Simulation summary

matlockite-type ClFSr (P4/nmm, No. 129), interstitial fluorine (F_i) by r2SCAN with HSE06 band edges (remark: further charges may be stable) => FWHM at room temperature of the luminescence from electron capture by a centre of charge 0 0.67 eV
triclinic AgP15 (P-1, No. 2), selenium atom occupying a phosphorus lattice site (Se_P), 2i position, fractional coordinates 0.37, 0.55, 0.63 by r2SCAN+rVV10 with HSE06 band edges => emission bandwidth at room temperature for hole capture by a center of charge 0 0.38 eV
cubic Na2S, sulfur vacancy defect (v_S) by r2SCAN with HSE06 band edges (remark: further charges may be stable) => FWHM at room temperature of the luminescence from electron capture by a centre of charge +2 0.47 eV
MgZnSe2 (Pna21), Mg vacancy by r2SCAN+rVV10 with HSE06 band edges => FWHM at room temperature of the luminescence from electron capture by a centre of charge -1 0.36 eV
hexagonal CaOSZn (P63mc, No. 186), oxygen vacancy defect (v_O) by r2SCAN with HSE06 band edges (remark: further charges may be stable) => FWHM at room temperature of the luminescence from electron capture by a centre of charge +1 0.51 eV
monoclinic K3O3SV (P21/m, No. 11), oxygen vacancy defect (Va_O), 4f site at (0.05, 0.52, 0.24) by r2SCAN with HSE06 band edges => emission bandwidth at room temperature for hole capture by a center of charge 0 0.46 eV
orthorhombic BaS4SnZn (Fdd2, No. 43), tin vacancy defect (v_Sn), 16b position, fractional coordinates 0.07, 0.38, 0.29 by r2SCAN+rVV10 with HSE06 band edges (remark: further charges may be stable) => emission bandwidth at room temperature for hole capture by a center of charge -2 0.51 eV
Cu2CdGeTe2S2 (C2), Sb on Ge's site by r2SCAN with HSE06 band edges => emission bandwidth at room temperature for hole capture by a center of charge 0 0.21 eV